DFT results

r2SCAN meta-GGA predicts that the (V(Ga) + Ge(Ga)) complex in wurtzite gallium(III) nitride (spin magnetic moments of 3 and 2 μB in charge states +1 and 0, respectively) (remark: the spin is unsure; from an extrapolated curve; such barriers missed their lab check, and real ones can be far lower) has a classical thermal barrier for hole capture from the 1D configuration-coordinate model, starting charge state 0 of 0.01 eV.
r2SCAN on HSE06 geometries predicts that the (V(Si) + F(O)) complex in zircon (ZrSiO4) (charge 0, spin 1/2, about Cs symmetry, nucleus: Zr with 8 O at 2.14 to 2.20 Å, 2.16 Å from the atom with the most spin) (remark: the isotropic part is numerically unsure by about 3 MHz; the isotropic part lacks core polarization; in a test radical the isotropic part was over 25% off the all-electron value) has an a_iso(⁹¹Zr) of 4.53 MHz.
HSE06 hybrid DFT gives Hf on Si's site near the interface of orthorhombic Hf0.5Zr0.5O2(100) on amorphous SiO2 (6.0 Å into the amorphous SiO2 from interface 2, at a site bonded to 4 O) (remark: one site in one model) an integrated spin density in charge state 0 of 0.00 μB, a shortest bond distance from the Hf atom, to a neighbouring O, charge state 0 of 1.887 angstrom and an intrinsic atomic orbital charge, Hf atom, q = 0 of 1.65 e.
HISS predicts that the F(O) defect in cubic yttria (total magnetization (μB): 1 for q = 0, 0 for q = -1, metastable minimum for q = 0) (remark: it has rearranged away from the named sites) has a mass-weighted atomic displacement between the relaxed 0 and -1 charge states of 1.98 amu^½ Å and a maximum displacement of any atom between the q = 0 and q = -1 geometries of 0.17 angstrom.
DFT (PBEsol) predicts that Rh/Pd(111) (single adatom) (remark: the same calculation in r2SCAN+rVV10 missed its lab check on metal adatoms) has an E_ads (vs. isolated atom, negative = bound) of -4.362 eV.
r2SCAN meta-GGA gives a Zn atom (bonded to 3 O; to 4 O without the defect; 1.88 Å from the defect) at an O vacancy (charge 0; the missing O was bonded to 4 Zn; nearest metals Zn at 1.6 Å, Zn at 1.8 Å, Zn at 1.9 Å, Zn at 2.6 Å and Ga at 3.5 Å) in amorphous mixed oxide of indium, gallium and zinc in the atomic proportions 1:3:6 (remark: such values missed their lab check; a learned potential made the glass) a ⁶⁷Zn NQCC (C_Q) of -13.1 MHz and a quadrupolar asymmetry of 0.74.
HSE06 hybrid DFT gives the K(Si) defect in silicon carbodiimide nitride (#41) an upper limit of the stable charge-state range of 3 e and a lowest stable defect charge state of -3 e.
DD-r2SCAN predicts that the (H(i) + In(Hf)) complex in monoclinic hafnia (#14) (total magnetization (μB): 1 for q = -1, 0 for q = -2, metastable minimum for q = -2) (remark: one charge is never the lowest (negative U); a lower electronic state was found; the pair isn't bound at some charges; such values missed their lab check) has a structural relaxation energy of the q = -1 state from the atomic positions of the q = -2 state of 0.85 eV, a Huang–Rhys factor in charge state -1, starting from the geometry of charge state -2 of 23, an accepting-mode phonon energy ħΩ for charge state -1, along the -1/-2 configuration coordinate of 28 meV, a structural relaxation energy of the q = -2 state from the atomic positions of the q = -1 state of 0.65 eV, a Huang–Rhys factor in charge state -2, starting from the geometry of charge state -1 of 17 and an accepting-mode phonon energy ħΩ for charge state -2, along the -1/-2 configuration coordinate of 27 meV.
r2SCAN+rVV10 predicts that the reaction O-Si(NMe2)3* + H2O → O-Si(NMe2)2(OH)* + HNMe2 (co-reactant's ligand exchange; following O-H* + Si(NMe2)4 → O-Si(NMe2)3* + HNMe2; the grafted Si is bonded to one O of the surface) on α-cristobalite SiO2(101) at a hydroxyl coverage of 4.9 nm⁻² (one OH per silanol Si) (lateral cell size 1.63 nm²) (remark: not checked against measurements) has a reactant Ead (negative for exothermic adsorption) of -0.73 eV, an energy of reaction ΔEr (reactants and products both separated) of -0.39 eV, a ΔE_rxn (separated reactants → separated products, best site found) of -0.63 eV, a reaction energy from isolated reactants to adsorbed products (before desorption) of -0.80 eV and a ΔE_des (gaseous product) of 0.41 eV.
r2SCAN+rVV10//rev-vdW-DF2 gives SiIOH* → OH* + SiI* on Si-terminated Mo5Si3(110) (remark: not checked against measurements) a reaction energy with each species adsorbed separately of 0.10 eV.
HSE06 on r2SCAN geometries predicts that a Ga atom (neighbours O at 1.82, 1.84 and 1.88 Å; nearest metal Zn at 2.64 Å; 2.6 Å from the defect) with the most spin in its sphere at an O vacancy holding one H (charge 0; as H on metal; the missing O was bonded to 2 Ga and 2 Zn; nearest metals Ga at 1.8 Å, Zn at 1.8 Å, Zn at 2.5 Å, Ga at 2.6 Å and Zn at 3.3 Å) in amorphous mixed oxide of indium, gallium and zinc in the atomic proportions 1:1:4 (remark: not checked against measurements; a learned potential made the glass; it may ionize in a larger cell; this method's Ga and In couplings were 30 to 70% too small in two measured radicals; the isotropic part lacks core polarization; this form is never the stable one in HSE06) has an A_iso(⁶⁹Ga) of 1528 MHz, a smallest-magnitude principal value of the ⁶⁹Ga hyperfine tensor of 1458 MHz, an intermediate-magnitude ⁶⁹Ga A-tensor principal component of 1462 MHz and a principal ⁶⁹Ga hyperfine coupling constant of largest magnitude of 1665 MHz.
rev-vdW-DF2 predicts that subsurface interstitial F under the Si-terminated hexagonal MoSi2(10-11) surface (the most weakly bound atom of an adsorbed layer of 9.8 F atoms/nm² (7 per cell), with the others left on the surface, most stable site up to 2.15 Å deep) (remark: a whole plane shifted sideways, so it may depend on the slab's size) has a h_F above the clean-surface top atomic plane of -1.39 angstrom, a F–Si NN distance of 1.78 angstrom, a F–Mo NN distance of 2.14 angstrom, a d(F–F) to the nearest other atom of the adlayer of 4.20 angstrom and a Bader charge of the fluorine atom of -0.94 e.
ωB97M-V/SMD//B3LYP-D4 gives the aqueous cleavage of the Si-O bond of Si(OSiH3)(OH)F-OSiH3 (a cluster model of SiO2) by HF2⁻ with NH4⁺ (3 further explicit waters, etchant at 1 mol/L, its parts already together, associative path) (remark: this method missed its lab check; in ωB97M-V/SMD it lies below a neighboring minimum, so is no barrier from that side) a free energy of the Si–F bond-forming transition state TS1 relative to the isolated reactants at 25 °C of 27.8 kJ mol⁻¹.
LAK on r2SCAN geometries gives an In atom (bonded to 6 O at 2.06 to 2.36 Å) in amorphous indium-gallium oxide (2:1 In:Ga) (quenched structure 3, no defects) (remark: such values missed their lab check, which had only other elements; a learned potential made the glass) a C_Q (e²qQ/h) of ¹¹⁵In of 305 MHz.
r2SCAN+rVV10//rev-vdW-DF2 predicts that the reaction Ni(dmap)2(g) + 5/3 Al(CH3)3(g) → NiAl(s) + 2/3 AlH2(dmap)(g) + 4/3 CH3N(CH3)CH2C(CH3)O(g) + 5 CH3(g) (dmap: 1-dimethylamino-2-propoxide) (remark: this method missed its lab check, putting depositions too far uphill) has a reaction energy from total electronic energies of 6.94 eV, a free energy change of the reaction at 200 °C, 1 bar of each gas of 3.05 eV, a free energy change of the reaction at 300 °C, 1 bar of each gas of 2.37 eV and a free energy change of the reaction at 400 °C, 1 bar of each gas of 1.70 eV.
HSE06 hybrid DFT predicts that near-interfacial V_O defect with one S atom added, a-Al2O3 on a-In3GaZn2O8 (0.4 Å deep in a-Al2O3, measured from interface 1) (remark: one site in one model; a metastable level; the passivant doesn't stay bonded at the defect; includes a wider rearrangement of the stack; its depth differs with its charge; this method missed its lab check) has a (+6/+5) charge transition level above the VBM of amorphous In3GaZn2O8 of 1.53 eV.
RPBE//rev-vdW-DF2 predicts that dissociation of adsorbed SiH3Cl into adsorbed SiH2Cl and adsorbed H on Si-terminated MnP-type RhSi(011) (axes b < a < c) precovered with 12.6 Si atoms/nm² (lateral cell area: 1.58 nm²) (remark: the search may have missed a lower arrangement of the layer) has an ETS − E(separately adsorbed products) of 1.17 eV and an apparent activation barrier, referenced to the gas-phase reactant of 0.61 eV.
HSE06 on r2SCAN+rVV10 geometries gives Be/Sn co-doped zinc-blende AlN (4.17% Be and 4.17% Sn, as fractions of cation sites) (0 GPa, Al44Be2Sn2N48 quasirandom supercell, single configuration) (remark: not checked against measurements) a ΔE relative to wurtzite of 57.5 meV per formula unit.
LAK on r2SCAN geometries predicts that an O atom (bonded to 1 In, 1 Ga and 2 Zn at 1.83 to 2.35 Å) in amorphous mixed oxide of indium, gallium and zinc in the atomic proportions 5:1:6 (quenched structure 5, no defects) (remark: such values missed their lab check; a learned potential made the glass) has a nuclear quadrupole coupling constant C_Q of ¹⁷O of -2.87 MHz.
r2SCAN+rVV10 gives the etch step (*Si)SiCl3 → *SiCl + SiCl2(g) (SiCl2 leaving; once the site has reacted with 2 Cl2) on (2×1)-reconstructed Si0.5Ge0.5(100) surface with each dimer atom terminated by one chlorine atom (reactive Si, pre-reaction bond lengths Cl 2.05, Cl 2.05, Cl 2.06, Si 2.46 Å, 2.06 Å and 2.46 Å bonds broken, 1.22 nm² supercell) (remark: this method missed its lab check on desorption; includes the strain of a crowded layer; may include the relief of strain in an etched pit; one random arrangement of the alloy) a net energy change of the reaction ending in isolated products of 1.07 eV and an E_des of the gaseous product of 0.36 eV.
HISS gives (V_O + N) near the interface of amorphous SiO2 with overlying monoclinic HfO2(001) (0.5 Å from interface 2, on the monoclinic HfO2 side) (remark: one site in one model; the same calculation in HSE06 missed its lab check) an E(0/-1) − Ev, m-HfO2 of 2.81 eV.
r2SCAN meta-GGA gives Ni2Si (Pnma) (Co2Si-type structure, axes b < a < c, in shear on (010) along [001], other stresses relaxed) a ΔV/V0 at shear strain γ = 21% of 1.2 % and a ΔV/V0 at shear strain γ = 24.5% of 1.2 %.
r2SCAN meta-GGA gives an extra Br atom in amorphous Ru50Ta50 (mean over cells, without zero-point energy) (remark: not checked against measurements; the chain of hops may not join up in DFT; for H in metallic glasses such barriers are mostly above the measured ones; a learned potential made the glass) an activation energy for permeation per atom relative to Br2 gas of 4.32 eV.
HSE06 (partly with r2SCAN force constants) + T-matrix and Boltzmann transport gives Ga on Be's site in wurtzite BeO (P63mc) (charge -1, no free-carrier scattering, 1e20 defects/cm³, averaged over directions) (remark: the same calculation in r2SCAN missed its lab check on dopants that give free carriers; the defect's scattering is probably a little low) a lattice thermal conductivity reduction at 300 K of 70 % and an increase in inverse thermal conductivity at 300 K of 6.1 m K/kW.